DFT results

Formula, System, Theory, Remark, Result
transition state of the gas-phase protolysis Co(EtCp)2 + HCOOH → Co(EtCp)(HCOO) + EtCpH, quartet path; EtCpH: 1-ethylcyclopentadiene, ωB97X-D3(BJ), -, absolute value of the imaginary frequency 1255 cm^-1; net Hirshfeld charge on the first reactant moiety 0.10 e; spin density summed over the first reactant's atoms 2.95
the aqueous cleavage of the Si-O bond of SiF3-OSi(OH)F2 (a cluster model of SiO2) by water (helped by H3PO4), "3 further explicit waters, etchant at 1 mol/L, associative path", LC-ωPBE-D3(BJ)/SMD//B3LYP-D4, this method missed its lab check, ΔGPC relative to isolated reactants (T = 25 °C) 14.8 kJ mol⁻¹